Simulation summary

Compound; Functional; Result
O on Ir–Pt–Ir(111); r²SCAN (free layers: 2, layers: 4); "E_ads(O) at 1/4 ML -2.10 eV; differential Ead of O (θ from 1/4 to 1/2 ML) -1.65 eV; adsorption energy of oxygen on increasing the coverage from 1/2 to 1 ML -0.72 eV; adsorption-induced work-function shift ΔΦ at θ = 1/4 ML 0.22 eV; surface-normal vibrational wavenumber of O at 1/4 ML 522 cm⁻¹"
monolayer Cu/Ru(0001) surface with adsorbed oxygen; PET-MAD (a learned potential); "E_ads(O) at 1/4 ML -2.83 eV; differential Ead of O (θ from 1/4 to 1/2 ML) -1.90 eV; adsorption energy of oxygen on increasing the coverage from 1/2 to 1 ML -0.459 eV; surface-normal vibrational wavenumber of O at 1/4 ML 388 cm⁻¹"
adsorbed oxygen on a single-layer Lu skin on Sc(0001) (slab strained by +7%); the mean of r²SCAN and BEEF-vdW; "E_ads(O) at 1/4 ML -6.37 eV; differential Ead of O (θ from 1/4 to 1/2 ML) -6.26 eV; adsorption energy of oxygen on increasing the coverage from 1/2 to 1 ML -6.18 eV; layer inversion energy for the two outermost layers under adsorbed oxygen -0.12 eV per atom"
oxygen on a monolayer of Ir on Ta(110); PET-MAD (a learned potential); "E_ads(O) at 1/4 ML -3.11 eV; differential Ead of O (θ from 1/4 to 1/2 ML) -2.32 eV; adsorption energy of oxygen on increasing the coverage from 1/2 to 1 ML -1.46 eV; surface-normal vibrational wavenumber of O at 1/4 ML 251 cm⁻¹"